Calculated properties

According to DFT (r2SCAN), Ba4In2N (I41/amd) has a Ba 5d partial density of states at the Fermi level per eV per Ba atom of 0.44, an In 5s partial density of states at the Fermi level per eV per In atom of 0.012, an In 5p partial density of states at the Fermi level per eV per In atom of 0.86 and a N 2p partial density of states at the Fermi level per eV per N atom of 0.11.